Compound  Space group  System  Theory  Remark  Isotropic ¹¹B hyperfine coupling a [MHz]  Axial ¹¹B hyperfine coupling b (A∥ = a + 2b) [MHz]
boron nitride (BN)  F-43m  B vacancy defect paired with substitutional O on the N site, charge +1, spin 3/2, about C3v symmetry, nucleus: B with 4 N at 1.56 Å, 3.82 Å from the atom with the most spin, mean of 6 alike  r2SCAN on HSE06 geometries  a state with opposed spins is lower; not HSE06's ground state; in a test radical the isotropic part was over 25% off the all-electron value  0.66  0.38